MgCoGa2 (space group I4/mmm) was studied in r²SCAN, where its net magnetization equals 0.00 μB/atom.
Cs2Ge4O9 (space group P63/m) was studied in r²SCAN, where its net magnetization equals 0.00 μB/atom.
Sc5Te6 (space group C2/m) was studied in r2SCAN+rVV10, where its net magnetization equals 0.00 μB/atom.
SrB2O2S2 (space group C2/c) was studied in r²SCAN, where its net magnetization equals 0.00 μB/atom.
Within r²SCAN, iridium diarsenide (IrAs2) (space group Fdd2) is found to have a net magnetization of 0.00 μB/atom.
HfNbO4 (space group P-1) was studied in r²SCAN (remark: the magnetic order is undecided), where its net magnetization equals 0.17 μB/atom.
Within r2SCANh, La8Ta6WSiO32 (space group P1) is found to have a net magnetization of 0.00 μB/atom.
Na3GaO3 (space group C2/m) was studied in r²SCAN, where its net magnetization equals 0.00 μB/atom.
CuFeMo2O8 (space group C2/c) was studied in r2SCAN+U (remark: the magnetic order is undecided), where its net magnetization equals 0.42 μB/atom.
Within r²SCAN, Cu2AuZn3 (space group Immm) is found to have a net magnetization of 0.00 μB/atom.
RbHf3B9 (space group P6/mmm) was studied in r²SCAN, where its net magnetization equals 0.00 μB/atom.
Within HSE06, Ca7Sb8O27 (space group R3m) is found to have a net magnetization of 0.00 μB/atom.
Within r²SCAN, SrThSc2IrGeN (space group P4/nmm) is found to have a net magnetization of 0.00 μB/atom.
LuNi4In (space group F-43m) was studied in r²SCAN, where its net magnetization equals 0.00 μB/atom.
Within r²SCAN, Ca5Ge2Se2S5 (space group P2_1/m) is found to have a net magnetization of 0.00 μB/atom.
ZrCuGe (space group I4/mmm) was studied in PBEsol, where its net magnetization equals 0.00 μB/atom.
Ba3HgNb2O9 (space group P-3m1) was studied in r²SCAN, where its net magnetization equals 0.00 μB/atom.
Mg2Hf2C (space group P-3m1) was studied in r²SCAN, where its net magnetization equals 0.00 μB/atom.
Within r²SCAN, BaIr2O6 (space group R3) is found to have a net magnetization of 0.00 μB/atom.
LaLuSb (space group I4/mmm) was studied in r²SCAN, where its net magnetization equals 0.00 μB/atom.
MgTaAs2 (space group P63/mmc) was studied in r²SCAN, where its net magnetization equals 0.00 μB/atom.
Within r²SCAN, Ir3B (space group P6_3/mmc) is found to have a net magnetization of 0.00 μB/atom.
Within r2SCAN+U, NaGdMg2Mo6O16 (space group P3m1) (remark: the magnetic order is undecided) is found to have a net magnetization of 0.27 μB/atom.
ZnBeGaPN4 (space group Pc) was studied in HSE06, where its net magnetization equals 0.00 μB/atom.
Within r2SCAN+rVV10, Zn3WO6 (space group R-3) is found to have a net magnetization of 0.00 μB/atom.
FeVSi2O6 (space group C2/c) was studied in r2SCAN+U, where its net magnetization equals 0.00 μB/atom.
Within r2SCAN+rVV10, ZnNiP2S6 (space group P2_1) is found to have a net magnetization of 0.00 μB/atom.
Within HSE06, Sr2WO5 (space group P2_1/c) is found to have a net magnetization of 0.00 μB/atom.
Within r²SCAN, TiAgAl (space group P2/m) is found to have a net magnetization of 0.00 μB/atom.
Within r²SCAN, KLiAu (space group P4/nmm) is found to have a net magnetization of 0.00 μB/atom.
Hf4C3N (space group Pm-3m) was studied in r²SCAN, where its net magnetization equals 0.00 μB/atom.
TiW7 (space group P4/mmm) was studied in r²SCAN, where its net magnetization equals 0.00 μB/atom.